First-principles data

We ran r²SCAN on HgCdAsBr (space group I212121) and found that its effective hole mass m$_{h}$* along the direction of smallest mass is 0.93 m0, its hole effective mass in the heaviest direction is 2.15 m0, its hole DOS mass is 1.36 m0, its energy separation to the next band at the valence band maximum is 1.03 eV, its minimum VB1–VB2 splitting over states near the VBM is 0.64 eV and its energy separation between the VBM and the opposite-spin valence band edge is 0.00 eV. We ran a calculation of effective masses (r²SCAN on HSE06's structure, without spin-orbit coupling) on Th2N2Se (space group P-3m1) and found that its effective hole mass m$_{h}$* along the direction of smallest mass is 0.66 m0, its hole effective mass in the heaviest direction is 43.01 m0, its energy separation to the next band at the valence band maximum is 1.69 eV, its smallest splitting between the lowest and next conduction bands near the conduction band minimum is 1.76 eV and its minimum VB1–VB2 splitting over states near the VBM is 0.65 eV.